Ta2BaLi2O7 in #139; r²SCAN+rVV10; B0: 121 GPa
V3Ta2C4 in #12; r²SCAN; shear modulus of elasticity: 165 GPa; E-modulus: 406 GPa